Calculated properties

HfZr₃BN₃ (Pm3̄m, No. 221) / DFT (r2SCAN) / stiffness matrix element C11: 489 GPa / stiffness matrix element C12: 114 GPa / stiffness matrix element C44: 148 GPa
Ba2SrSn2O7 (I4/mmm) / hybrid DFT (HSE06) / theoretical band gap Eg: 3.8 eV